second intermediate in the aqueous oxidation of the Si-Si bond of SiH(OH)-Si on an edge of a ten-atom cage cut from silicon and capped with H, as on a (100) face (a cluster model of silicon) by H2O2, 3 further explicit waters, etchant at 1 mol/L, multistep oxidation; at this point: adduct by B3LYP-D4/C-PCM → Si-Si distance (bond to the leaving group) 2.455 Å
first transition state in the aqueous cleavage of the Si-Si bond of Si(GeH3)(SiH3)(OH)-SiH3 (a cluster model of SiGe) by F⁻, 3 further explicit waters, etchant at 1 mol/L, associative path; at this point: Si-F forms by B3LYP-D4/C-PCM → Si-Si distance (bond to the leaving group) 2.345 Å, magnitude of the imaginary frequency 99 cm-1, Si-F distance (forming bond) 2.242 Å, angle between the forming bond and the bond to the leaving group 79 degrees
first intermediate in the aqueous cleavage of the Si-Si bond of SiH2(OH)-SiH2OH (a cluster model of silicon) by HF2⁻, 3 further explicit waters, etchant at 1 mol/L, associative path; at this point: adduct by B3LYP-D4/C-PCM → Si-Si distance (bond to the leaving group) 2.363 Å, Si-F distance (new bond) 1.819 Å, angle between the new bond and the bond to the leaving group 89 degrees
gaseous Si(SiCl3)Cl2⁺, singlet, cation of: dichloro(trichlorosilyl)silicon by ωB97X-D3(BJ) → Si-Si distance 2.357 Å, Si-Cl distance (center to ligand) 1.963 Å, Cl-Si-Cl angle (at the central atom) 116 degrees, smallest Cl-Si-Si angle (at the central atom) 121 degrees, largest Cl-Si-Si angle (at the central atom) 123 degrees
third transition state in the aqueous cleavage of the Si-Si bond of Si(OH)-Si at a corner of a ten-atom cage cut from silicon and capped with H, as on a (111) face (a cluster model of silicon) by HF, 3 further explicit waters, etchant at 1 mol/L, associative path; at this point: 2 H transfers by B3LYP-D4/C-PCM → Si-Si distance (bond to the leaving group) 4.124 Å, magnitude of the imaginary frequency 688 cm-1
first transition state in the aqueous oxidation of the Si-Si bond of Si(OH)3-SiH3 (a cluster model of silicon) by HO2⁻, 6 further explicit waters, etchant at 1 mol/L, multistep oxidation; at this point: Si-O forms by B3LYP-D4/C-PCM → Si-Si distance (bond to the leaving group) 2.338 Å, magnitude of the imaginary frequency 102 cm-1, Si-O distance (forming bond) 2.417 Å, angle between the forming bond and the bond to the leaving group 75 degrees
the third intermediate in the aqueous cleavage of the Si-Si bond of SiHF-Si on an edge of a ten-atom cage cut from silicon and capped with H, as on a (100) face (a cluster model of silicon) by F⁻, 3 further explicit waters, etchant at 1 mol/L, associative path; at this point: with the bond broken and a new group on the center by B3LYP-D4/C-PCM → Si-Si distance (bond to the leaving group) 4.398 Å, Si-O distance (new bond) 1.939 Å, angle between the new bond and the bond to the leaving group 42 degrees
fourth transition state in the aqueous cleavage of the Si-Si bond of SiH2(SiH3)-SiH3 (a cluster model of silicon) by HF2⁻, 3 further explicit waters, etchant at 1 mol/L, associative path; at this point: 2 H transfers by B3LYP-D4/C-PCM → Si-Si distance (bond to the leaving group) 6.097 Å, magnitude of the imaginary frequency 734 cm-1